Simulation summary

r2SCAN+U predicts that the bismuth iron gallium oxide Bi2FeGaO6 (P1) has a bulk modulus of 82 GPa.
r2SCAN+rVV10 predicts that Li2SrSiTe4 (P3121) has a bulk modulus of 27 GPa.
r2SCAN meta-GGA gives the magnesium indium sulfide MgInS2 (Fd-3m) a bulk modulus of 70 GPa.
r2SCAN+rVV10 predicts that NdSi3O (P-3m1) has a bulk modulus of 103 GPa.
r2SCAN meta-GGA gives the bismuth tantalum oxide Bi4Ta18O13 (P4/mmm) a bulk modulus of 166 GPa.
r2SCAN+rVV10 gives LiSi2As3 (Cmc2_1) a bulk modulus of 58 GPa.
r2SCAN+rVV10 predicts that intermetallic LiSnBi3 (R-3m) has a bulk modulus of 35 GPa.
r2SCAN+rVV10 gives MgGe2B12 (C2/m) a bulk modulus of 167 GPa.